Within DFT (LDA), a neutral Hf vacancy (16-fold site) in Hf3Ni2Si3 [No. 63] (48-atom cell, from the pure elements) is found to have an E_f of 4.1 eV.
A neutral Hf vacancy (next to 4 S and 2 Se) in a sheet of HfSSe (27-atom cell, from the pure elements) was studied in PET-OMat-S (machine-learned potential), where its E_f equals 6.8 eV.